Simulation summary

Within PET-OMat-S (machine-learned potential), SnNi3S4 (P-43m, cubic) (remark: without LO-TO splitting) is found to have a maximum zone-center phonon frequency (no LO-TO splitting) of 327 1/cm. Within DFT (PBEsol), CoPd4 (I4/m, tetragonal) (spins alternating (101) planes) is found to have a density of states within about 0.4 eV of the Fermi energy of 1.586 states/eV per atom, a largest atomic spin magnetic moment of 2.051 μB and a ΔE vs. the FM-initialized calculation of 167.6 meV per Co atom.